Calculated properties

NiAl<sub>3</sub> (space group R-3m) (+0.75% (0001) biaxial strain) was studied in rSCAN, where its computed band gap equals 0.00 eV. Measurements on unstrained NiAl3 (Pnma) find a band gap of 0 eV (metallic, no gap).